DFT results

- CaNi2F6 [P-31m]: r2SCAN+U 3d orbital population per Ni atom (occupied states) 8.1, barycentre of the filled part of the Ni 3d band referenced to the valence band edge Ev -1.44 eV, 2p orbital population per F atom (occupied states) 5.8, barycentre of the filled part of the F 2p band referenced to the valence band edge Ev -2.88 eV
- RbBe2MoF8 [R-3]: r2SCAN+U 4p orbital population per Rb atom (occupied states) 6.0, barycentre of the filled part of the Rb 4p band referenced to the valence band edge Ev -8.12 eV, 4d orbital population per Mo atom (occupied states) 3.8, barycentre of the filled part of the Mo 4d band referenced to the valence band edge Ev -2.26 eV, 2p orbital population per F atom (occupied states) 5.6, barycentre of the filled part of the F 2p band referenced to the valence band edge Ev -4.02 eV
- Ru2ZrSi [Cmcm]: r2SCAN 4d orbital population per Ru atom (occupied states) 7.4, band center ε_4d − EF of occupied Ru states -2.72 eV, 4d orbital population per Zr atom (occupied states) 2.9, band center ε_4d − EF of occupied Zr states -2.69 eV, 3p orbital population per Si atom (occupied states) 2.7, band center ε_3p − EF of occupied Si states -4.26 eV
- CoTi(SO4)3 [Cc]: r2SCAN+U 3d orbital population per Co atom (occupied states) 7.1, barycentre of the filled part of the Co 3d band referenced to the valence band edge Ev -2.15 eV, 3d orbital population per Ti atom (occupied states) 1.9, barycentre of the filled part of the Ti 3d band referenced to the valence band edge Ev -4.92 eV, 3p orbital population per S atom (occupied states) 1.2, barycentre of the filled part of the S 3p band referenced to the valence band edge Ev -6.98 eV
- NbI2Br2Cl [P-1]: r2SCAN+rVV10 4d orbital population per Nb atom (occupied states) 3.7, 5p orbital population per I atom (occupied states) 5.1, barycentre of the filled part of the I 5p band referenced to the valence band edge Ev -1.54 eV, 4p orbital population per Br atom (occupied states) 5.2, barycentre of the filled part of the Br 4p band referenced to the valence band edge Ev -2.22 eV, 3p orbital population per Cl atom (occupied states) 5.3
- Ba4FeGa2S6F4 [Pnma]: r2SCAN 5p orbital population per Ba atom (occupied states) 6.0, barycentre of the filled part of the Ba 5p band referenced to the valence band edge Ev -12.54 eV, 3d orbital population per Fe atom (occupied states) 6.3, barycentre of the filled part of the Fe 3d band referenced to the valence band edge Ev -3.11 eV, 4s orbital population per Ga atom (occupied states) 0.9, barycentre of the filled part of the Ga 4s band referenced to the valence band edge Ev -8.59 eV
- KAm(NH2)4 [C2/c]: r2SCAN 2p orbital population per N atom (occupied states) 4.3, barycentre of the filled part of the N 2p band referenced to the valence band edge Ev -4.46 eV, 1s orbital population per H atom (occupied states) 0.4, barycentre of the filled part of the H 1s band referenced to the valence band edge Ev -7.29 eV
- PtIn6Si2O9 [Fm-3m]: r2SCAN 3p orbital population per Si atom (occupied states) 0.9, barycentre of the filled part of the Si 3p band referenced to the valence band edge Ev -5.83 eV, 2p orbital population per O atom (occupied states) 5.0, barycentre of the filled part of the O 2p band referenced to the valence band edge Ev -4.22 eV
- FeTe3O7Br [P21/c]: r2SCAN+U 4p orbital population per Br atom (occupied states) 5.6, barycentre of the filled part of the Br 4p band referenced to the valence band edge Ev -0.95 eV, 2p orbital population per O atom (occupied states) 5.0, barycentre of the filled part of the O 2p band referenced to the valence band edge Ev -3.32 eV
- Ca2Ni4AlP3 [P-4m2]: r2SCAN 3d orbital population per Ni atom (occupied states) 8.9, band center ε_3d − EF of occupied Ni states -2.27 eV, 3p orbital population per Al atom (occupied states) 2.4, 3p orbital population per P atom (occupied states) 4.1, band center ε_3p − EF of occupied P states -4.38 eV
- Mn2TiO6 [C2/m]: r2SCAN+U+rVV10 3d orbital population per Mn atom (occupied states) 4.8, barycentre of the filled part of the Mn 3d band referenced to the valence band edge Ev -3.75 eV, 3d orbital population per Ti atom (occupied states) 1.9, barycentre of the filled part of the Ti 3d band referenced to the valence band edge Ev -3.40 eV, 2p orbital population per O atom (occupied states) 4.8, barycentre of the filled part of the O 2p band referenced to the valence band edge Ev -2.66 eV
- Au2PtIn [I-4m2]: r2SCAN 5d orbital population per Au atom (occupied states) 9.7, band center ε_5d − EF of occupied Au states -4.89 eV, 5d orbital population per Pt atom (occupied states) 9.2, band center ε_5d − EF of occupied Pt states -2.99 eV, 5s orbital population per In atom (occupied states) 1.2, band center ε_5s − EF of occupied In states -6.63 eV
- SrNi2Sn2 [Fddd]: r2SCAN 3d orbital population per Ni atom (occupied states) 9.0, band center ε_3d − EF of occupied Ni states -1.75 eV, 5s orbital population per Sn atom (occupied states) 1.6, band center ε_5s − EF of occupied Sn states -7.63 eV, 5p orbital population per Sn atom (occupied states) 3.2, band center ε_5p − EF of occupied Sn states -2.80 eV
- Y3Sc [Pmmn]: r2SCAN 4d orbital population per Y atom (occupied states) 2.1, band center ε_4d − EF of occupied Y states -1.02 eV, 3d orbital population per Sc atom (occupied states) 1.6, band center ε_3d − EF of occupied Sc states -0.84 eV
- Ba6AuAs2P [P21/c]: r2SCAN+rVV10 5p orbital population per Ba atom (occupied states) 6.0, barycentre of the filled part of the Ba 5p band referenced to the valence band edge Ev -14.26 eV, 5d orbital population per Au atom (occupied states) 9.8, barycentre of the filled part of the Au 5d band referenced to the valence band edge Ev -4.80 eV, 4s orbital population per As atom (occupied states) 1.8, barycentre of the filled part of the As 4s band referenced to the valence band edge Ev -9.82 eV
- C15H10BF2NO [P-1]: r2SCAN+rVV10 2p orbital population per O atom (occupied states) 4.6, barycentre of the filled part of the O 2p band referenced to the valence band edge Ev -4.78 eV, 2p orbital population per N atom (occupied states) 3.5, barycentre of the filled part of the N 2p band referenced to the valence band edge Ev -6.19 eV, 2p orbital population per F atom (occupied states) 5.5, barycentre of the filled part of the F 2p band referenced to the valence band edge Ev -4.90 eV
- Zr5Pb3O [P63/mcm]: r2SCAN 2p orbital population per O atom (occupied states) 4.9, band center ε_2p − EF of occupied O states -6.41 eV
- Y2NiZnC [P4/mmm]: r2SCAN 4d orbital population per Y atom (occupied states) 2.3, band center ε_4d − EF of occupied Y states -2.36 eV, 3d orbital population per Ni atom (occupied states) 8.7, band center ε_3d − EF of occupied Ni states -2.61 eV, 3d orbital population per Zn atom (occupied states) 9.9, band center ε_3d − EF of occupied Zn states -7.46 eV
- FeCu [Cmme]: r2SCAN 3d orbital population per Fe atom (occupied states) 6.7, band center ε_3d − EF of occupied Fe states -2.79 eV, 3d orbital population per Cu atom (occupied states) 9.8, band center ε_3d − EF of occupied Cu states -3.19 eV
- ullmannite-type IrSbSe [P213]: r2SCAN 4p orbital population per Se atom (occupied states) 4.4, barycentre of the filled part of the Se 4p band referenced to the valence band edge Ev -3.78 eV
- Mg3PtBi [P21/m]: r2SCAN 5d orbital population per Pt atom (occupied states) 9.5, band center ε_5d − EF of occupied Pt states -3.30 eV, 6s orbital population per Bi atom (occupied states) 1.9, band center ε_6s − EF of occupied Bi states -11.34 eV, 6p orbital population per Bi atom (occupied states) 4.7, band center ε_6p − EF of occupied Bi states -2.81 eV
- HfTi2IrAu2Al3 [Amm2]: r2SCAN 5d orbital population per Au atom (occupied states) 9.5, band center ε_5d − EF of occupied Au states -5.78 eV, 3p orbital population per Al atom (occupied states) 2.5, band center ε_3p − EF of occupied Al states -3.52 eV
- Hf2TiIr3 [Immm]: r2SCAN 5d orbital population per Hf atom (occupied states) 3.0, band center ε_5d − EF of occupied Hf states -2.86 eV, 3d orbital population per Ti atom (occupied states) 2.8, band center ε_3d − EF of occupied Ti states -3.00 eV, 5d orbital population per Ir atom (occupied states) 8.0, band center ε_5d − EF of occupied Ir states -3.25 eV
- Cs2Cu3AcF12 [R-3m]: r2SCAN 5f orbital population per Ac atom (occupied states) 0.4, band center ε_5f − EF of occupied Ac states -4.36 eV, 2p orbital population per F atom (occupied states) 5.6, band center ε_2p − EF of occupied F states -4.00 eV
- InSb3S6 [Cmc21]: r2SCAN+rVV10 3p orbital population per S atom (occupied states) 4.6, barycentre of the filled part of the S 3p band referenced to the valence band edge Ev -2.35 eV
- Tl3Y2BiS6 [C2/m]: r2SCAN+rVV10 6s orbital population per Tl atom (occupied states) 1.9, barycentre of the filled part of the Tl 6s band referenced to the valence band edge Ev -4.56 eV, 6p orbital population per Tl atom (occupied states) 0.9, 4d orbital population per Y atom (occupied states) 1.7, 6s orbital population per Bi atom (occupied states) 2.0, barycentre of the filled part of the Bi 6s band referenced to the valence band edge Ev -10.23 eV
- Pb2OF2 [P42/nmc]: r2SCAN 6s orbital population per Pb atom (occupied states) 1.8, barycentre of the filled part of the Pb 6s band referenced to the valence band edge Ev -5.13 eV, 6p orbital population per Pb atom (occupied states) 0.9, barycentre of the filled part of the Pb 6p band referenced to the valence band edge Ev -2.56 eV, 2p orbital population per O atom (occupied states) 4.9, barycentre of the filled part of the O 2p band referenced to the valence band edge Ev -1.76 eV
- KHoIn2I6 [R3]: r2SCAN+rVV10 3p orbital population per K atom (occupied states) 6.0, barycentre of the filled part of the K 3p band referenced to the valence band edge Ev -13.59 eV, 5d orbital population per Ho atom (occupied states) 1.8, 5s orbital population per In atom (occupied states) 2.0, barycentre of the filled part of the In 5s band referenced to the valence band edge Ev -2.69 eV, 5p orbital population per In atom (occupied states) 0.9
- αII-vanadium oxyphosphate: r2SCAN+rVV10 3d orbital population per V atom (occupied states) 2.9, barycentre of the filled part of the V 3d band referenced to the valence band edge Ev -4.19 eV, 3p orbital population per P atom (occupied states) 1.0, barycentre of the filled part of the P 3p band referenced to the valence band edge Ev -5.58 eV, 2p orbital population per O atom (occupied states) 4.8, barycentre of the filled part of the O 2p band referenced to the valence band edge Ev -3.26 eV
- KEu2F8 [C2/m]: r2SCAN 3p orbital population per K atom (occupied states) 6.0, band center ε_3p − EF of occupied K states -9.41 eV, 5d orbital population per Eu atom (occupied states) 1.0, band center ε_5d − EF of occupied Eu states -2.67 eV, 4f orbital population per Eu atom (occupied states) 5.9, band center ε_4f − EF of occupied Eu states -1.26 eV
- La10NiSi5 [Fmm2]: r2SCAN 3p orbital population per Si atom (occupied states) 2.9, band center ε_3p − EF of occupied Si states -1.97 eV
- Zr3VF15 [R-3c]: r2SCAN+U 4d orbital population per Zr atom (occupied states) 1.4, barycentre of the filled part of the Zr 4d band referenced to the valence band edge Ev -6.32 eV, 3d orbital population per V atom (occupied states) 2.9, barycentre of the filled part of the V 3d band referenced to the valence band edge Ev -2.11 eV, 2p orbital population per F atom (occupied states) 5.6, barycentre of the filled part of the F 2p band referenced to the valence band edge Ev -4.74 eV